First-principles data

tetragonal hafnium(IV) oxide, Re_Hf, site fraction 1/16 by r2SCAN+rVV10 → substitutional energy 8.55 eV
Pb7S2Se3Te2 (P-1), I_Se (site 1 of 2), site fraction 1/6 by rev-vdW-DF2 (remark: doubtful: it includes the strain energy of another functional's geometry) → substitutional energy 0.32 eV
Fe2Al3Si (Fd-3m), As_Al, site fraction 1/12 by r2SCAN → substitutional energy 1.31 eV
distrontium copper trioxide (Immm), La_Sr, site fraction 1/10 by r2SCAN (remark: doubtful) → substitutional energy -1.65 eV
K2MnGeF6 (R-3), In substituting for Ge, 1 in 4 by HSE06 (remark: doubtful: it includes the strain energy of another functional's geometry) → substitutional energy -0.19 eV
Mg2Au3Bi (P4/mmm), Ge substituting for Bi, 1 in 4 by MS1 (remark: doubtful: it includes the strain energy of another functional's geometry) → substitutional energy 0.22 eV
In3GaPSb3 (R3m), Te_P, site fraction 1/4 by PET-OMat-S (machine-learned potential) → substitutional energy -0.42 eV
Fe2Pd9Bi (P4/mmm), Au_Pd (site 2 of 4), site fraction 1/18 by r2SCAN (remark: doubtful: it includes the strain energy of another functional's geometry) → substitutional energy 0.08 eV